DFT results

[RPBE//rev-vdW-DF2] the reaction (CH3)2NNH2* → CH3N(CH2)NH2* + H* on Ru(0001) precovered with 1.3 hfac per nm², 1.59 nm² cell, hfac: hexafluoroacetylacetonate (remark: the clean surface's cell may differ in width): ΔETS relative to the clean surface (gas-phase reference for both) = -0.46 eV